Simulation summary

Formula	Space group	System	Method	Remark	Result
wurtzite aluminum nitride	-	Ti(Al)–C(N), charge +1, spin 1/2, about C3v symmetry, nucleus: N with 4 Al at 1.89 to 1.90 Å, 3.0 Å from the atom with the most spin, mean of 3 alike	r²SCAN on HSE06 geometries	in a test radical the isotropic part was over 25% off the all-electron value	isotropic ¹⁴N hyperfine coupling a 5.32 MHz; axial ¹⁴N hyperfine coupling b (A∥ = a + 2b) 3.13 MHz
beta-Si3N4	P63/m	Al on Si's site next to Si on N's site, charge +1, spin 1/2, on the N site with 3 Si at a mean 1.73 Å, about C1 symmetry, nucleus: N with 2 Si at 1.70 to 1.71 Å and 1 Al at 1.78 Å, 2.94 Å from the atom with the most spin	HSE06	this charge is never the stable one	isotropic ¹⁴N hyperfine coupling a 23.4 MHz; axial ¹⁴N hyperfine coupling b (A∥ = a + 2b) 4.12 MHz; net spin on the atom (in its Voronoi cell) 0.082 electrons; net s spin on the atom (in its PAW sphere) 0.009 electrons; net p spin on the atom (in its PAW sphere) 0.053 electrons
wurtzite gallium nitride	P63mc	Ga(i)–Cd(Ga), charge +1, spin 1/2, about Cs symmetry, nucleus: N with 4 Ga at 1.94 to 1.95 Å, 5.01 Å from the atom with the most spin, mean of 2 alike	DD-PBE0 on HSE06 geometries	this charge is never the stable one	isotropic ¹⁴N hyperfine coupling a 4.44 MHz; axial ¹⁴N hyperfine coupling b (A∥ = a + 2b) 0.42 MHz; quadrupole coupling eQVzz/h of ¹⁴N 0.22 MHz; net spin on the atom (in its Voronoi cell) 0.009 electrons
hexagonal boron nitride	-	Vac(N)–Mg(B), at the measured lattice, charge -1, spin 1/2, about Cs symmetry, nucleus: N with 3 B at 1.44 to 1.45 Å, 3.28 Å from the atom with the most spin, mean of 2 alike	r²SCAN on HSE06 geometries	in a test radical the isotropic part was over 25% off the all-electron value	isotropic ¹⁴N hyperfine coupling a 1.99 MHz; axial ¹⁴N hyperfine coupling b (A∥ = a + 2b) 0.48 MHz